Tl2LaBr5 (space group Pnma); rev-vdW-DF2; energy of formation -1.49 eV/atom
ZnFe2O4 (space group R3m); DFT-r2SCAN; energy of formation -1.64 eV/atom; vs experiment: ZnFe2O4 (Fd-3m): formation enthalpy = -1169.4 kJ/mol